DFT results

| compound | space group | system | method | remark | formation energy [eV] |
|---|---|---|---|---|---|
| ordered ZnS₀.₆₂₅Te₀.₃₇₅ | Cm | neutral missing Te atom (site 2 of 3), 32-atom cell, from the pure elements | WC | doubtful: it includes the strain energy of another functional's geometry | 2.80 |
| VPd₁₂Ag₃ | P4/mmm | neutral missing Ag atom (site 2 of 2), 32-atom cell, from the pure elements | WC | doubtful: it includes the strain energy of another functional's geometry | 1.75 |
| Y₈P₃S₄ | C2/m | neutral missing Y atom (next to 3 P and 3 S), 30-atom cell, from the pure elements | r2SCAN+SOC | doubtful | 3.42 |
| In₄AlPAs₄ | Cm | neutral missing As atom (site 4 of 4), 30-atom cell, from the pure elements | MACE-MPA-0 (machine-learned potential) | - | 2.17 |
| LiYS₂ | I4₁/amd | neutral Y on the Li site, 32-atom cell, from the pure elements | HSE06 | doubtful: it includes the strain energy of another functional's geometry | -0.56 |
| Zn7S6Se | Imm2 | neutral Se-on-S antisite (site 2 of 3), 28-atom cell, from the pure elements | PBEsol | - | 0.37 |
| LaPd9In2 | P4/mmm | neutral La-on-In antisite, 24-atom cell, from the pure elements | SG4 | doubtful: it includes the strain energy of another functional's geometry | -1.57 |
| PH₄Br | P4/nmm | neutral native H interstitial, 48-atom cell, from the pure elements | vdW-DF-cx | doubtful: it includes the strain energy of another functional's geometry | 2.44 |
| MgZr₃Ni₈ | Cm | neutral Mg on the Zr site (next to 1 Mg, 12 Ni and 3 Zr), 36-atom cell, from the pure elements | LDA | doubtful: it includes the strain energy of another functional's geometry | 1.04 |
| BaZnCr2O8 | R-3 | neutral Zn-on-Cr antisite, 36-atom cell, from the pure elements | HSE06 | - | 8.30 |
| GaAl5P3As3 | Pm | neutral P-on-As antisite (site 2 of 3), 24-atom cell, from the pure elements | PBEsol | - | -0.30 |
| TlCr5S8 | C2/m | neutral S vacancy (site 2 of 4), 28-atom cell, from the pure elements | r2SCAN+rVV10 | not the ground state; doubtful: it includes the strain energy of another functional's geometry | 3.90 |
| Sc₃Cu₂Zn | P3̄m1 | neutral O interstitial, 36-atom cell, from the pure elements | HSE06 | doubtful: it includes the strain energy of another functional's geometry | -4.03 |
| VFe₂Ni | P4/mmm | neutral missing Ni atom, 32-atom cell, from the pure elements | r2SCAN+rVV10 | doubtful: it includes the strain energy of another functional's geometry | 2.36 |
| Zr₂TiGe₂ | P4/mbm | neutral missing Ti atom, 30-atom cell, from the pure elements | SevenNet-l3i5 (machine-learned potential) | - | 1.95 |
| Hf₃NbS₈ | P3̄m1 | neutral native Nb interstitial, 36-atom cell, from the pure elements | SOGGA | doubtful: it includes the strain energy of another functional's geometry | -2.10 |
| Ba₈AgAs₅ | I4̄ | neutral Ag on the As site (site 1 of 2), 28-atom cell, from the pure elements | vdW-DF-C09 | doubtful: it includes the strain energy of another functional's geometry | 3.11 |
| Ca₂MgNi₄Sb₃ | P4̄m2 | neutral Ni on the Sb site (4-fold site), 30-atom cell, from the pure elements | MACE-MPA-0 (machine-learned potential) | - | 2.13 |
| TaMo₃S₄Te₄ | Pm | neutral missing Te atom (site 2 of 4), 24-atom cell, from the pure elements | HSE06 | doubtful: it includes the strain energy of another functional's geometry | 1.87 |
| AgCu₉ | Cmmm | neutral missing Cu atom (site 3 of 5), 50-atom cell, Cu-rich | PBEsol | - | 1.13 |
| TiRu₂Al | P4/mmm | neutral missing Ru atom, 32-atom cell, from the pure elements | PET-MAD-S 1.6 (machine-learned potential) | - | 2.34 |
| Ag3GaBi3S8 | R-3m | neutral Ga-on-S antisite (5-fold site), 30-atom cell, from the pure elements | r2SCAN+D3(BJ)-ATM | doubtful: it includes the strain energy of another functional's geometry | 0.87 |
| La₂Pd₃InSn₄ | P4̄m2 | neutral missing Sn atom (site 2 of 3), 30-atom cell, from the pure elements | PET-MAD-S 1.6 (machine-learned potential) | - | 1.63 |
| Ba₂AgO₆I | R3̄ | neutral missing Ba atom, 40-atom cell, from the pure elements | PBEsol+D3(BJ) | doubtful: it includes the strain energy of another functional's geometry | 9.08 |